Calculated properties

Compound; Space group; System; Functional; Remark; Result
a-InGaZnO4 model prepared by cooling at 3 K/ps; -; "O atom (of a hydroxyl; neighbours Ga at 1.84 Å (which has 4 O), In at 2.12 Å (5 O); H at 1.004 Å; 1.0 Å from the defect) at interstitial H (charge +1; as a hydroxyl; nearest metals Ga at 2.4 Å, In at 2.6 Å, Zn at 2.7 Å, Zn at 2.7 Å and Ga at 2.9 Å)"; HSE06 ΔSCF on r2SCAN geometries; "a learned potential made the glass; without the cell's charged background, about 0.2 eV higher per unit of positive charge"; ΔBE(O 1s) relative to the O mean in the defect-free film 1.41 eV
low-cristobalite SiO2 (101) facet terminated by single silanols at 4.9/nm²; -; "O atom (in a molecule with no bond to the surface; bonded to P; accepting 2 H bonds from O) of intact adsorbed BuPO3H2, coverage = 0.61/nm2"; HSE06 ΔSCF on r2SCAN+rVV10 geometries; not checked against measurements; core-level O 1s binding-energy shift (relative to O bonded to P in gaseous BuPO3H2) 0.18 eV
monoclinic hafnium(IV) oxide; P2_1/c; interstitial hydrogen (H_i), charge +1, atom: O with 1 H at 0.98 Å and 3 Hf at 2.18 to 2.28 Å, 1.0 Å from the defect; PBEsol ΔSCF on r2SCAN geometries; "such values missed their lab check; r2SCAN's shift here is over 25% off that measured for like bonds"; "O 1s core-level shift relative to the same site in the perfect crystal 2.35 eV; O 1s BE shift referenced to the mean over O sites in the pristine host 2.11 eV"